Computed values

r2SCAN+rVV10 run on amorphous Si3N4 with 4.3 NH2 and 4.3 NH per nm², surface N atom (bonded to 2 H and Si, and to Cl of the adsorbate; 0.9 Å below the adsorbate-free surface's top heavy atom) beside intact adsorbed Cl2, coverage 0.86 per nm² (remark: one small patch, and a learned potential made the glass; the surface is metastable, as it has a lower form) finished: bonded N–H distance = 1.02 Å, bonded N–Si distance = 1.80 Å, N–Cl(ads) bond length = 2.10 Å